Calculated properties

- NiMnF4 (I4/mcm): r2SCAN+U energy of formation -2.54 eV/atom
- tetragonal KAlF4 (P4/mbm): DFT-PBE energy of formation -3.33 eV/atom
- LuHfNbO6 (Cc): hybrid DFT (HSE06) energy of formation -3.34 eV/atom
- CaAu5In (I-4m2): DFT (r2SCAN) energy of formation -0.47 eV/atom
- LiAsTeS (P1): r2SCAN+D4 energy of formation -0.58 eV/atom
- AgReO4 (I41/amd): DFT (r2SCAN) energy of formation -1.37 eV/atom; vs experimental value: AgReO4 (I41/a): formation enthalpy = -736.38 kJ/mol
- TlAu(CN)2 (R-3m): DFT (r2SCAN) energy of formation 0.26 eV/atom
- CsCaBi (Pnma): DFT (r2SCAN) energy of formation -0.85 eV/atom